Computed values

Task: estimate the DFT-r2SCAN result for interstitial O at the asymmetric 61.9° grain boundary (1 -5 5)/(-7 -1 1) (Σ17) in fluorite CoSi2 (site ranked 3 of 77 from the most stable by a learned potential, 0.99 solute atoms per nm²) (remark: may depend on the cell's size).
Answer: shortest O–Si interatomic distance 1.73 Å and Voronoi polyhedron volume of the O impurity 12.0 Å^3

Task: estimate the DFT-r2SCAN result for O bound to the Si vacancy in orthorhombic IrSi (space group Pnma) (O coordination: 2 Si + 1 Ir).
Answer: minimum O-Si distance 1.82 Å, minimum O-Ir distance 2.14 Å and off-centre distance of oxygen from the closest ideal silicon site (vacated) 1.00 Å

Q: What does DFT-r2SCAN give for interstitial O at the (112)[1-10] symmetric tilt grain boundary in C11b MoSi2 (solute coverage of 1.22 nm⁻²)?
A: The shortest O–Si interatomic distance is 1.67 Å, the oxygen solute charge by Bader partitioning is -1.73 e and the GB expansion along the plane normal, referenced to the clean GB is 0.08 Å.

Task: estimate the DFT-r2SCAN result for O trapped at a vacancy of Ti in TiSi2 (space group Cmcm) (O next to 3 Si).
Answer: minimum O-Si distance 1.76 Å and off-centre distance of oxygen from the closest ideal titanium site (vacated) 1.38 Å